First-principles data

Within rev-vdW-DF2, the elementary step AlHI2* + * → AlI2* + H* on Ni2Al3(10-11) with Al termination is found to have a transition-state Al–H bond length for the bond being broken of 3.11 Å, a magnitude of the TS imaginary frequency with the slab atoms held fixed of 37 cm-1, a net atomic Bader charges summed over the adsorbate in the transition state of -1.39 e and a ΔZPE‡ (forward) of -0.02 eV.